Calculated properties

[PBEsol] Hg5Zn2Te7 (space group R-3m): formation energy from the elements = -0.1 eV/atom
[vdW-DF-C09] CuMgSSe (space group R3m) (remark: doubtful: it includes the strain energy of another functional's geometry): formation energy from the elements = -0.7 eV/atom
[r²SCAN+D3(BJ)] La3Al15Hf5O37 (space group Cc) (remark: doubtful: the cell isn't fully relaxed): formation energy from the elements = -3.4 eV/atom
[LDA] MoV3C4 (space group I4/mmm) (remark: doubtful: it includes the strain energy of another functional's geometry): formation energy from the elements = -0.4 eV/atom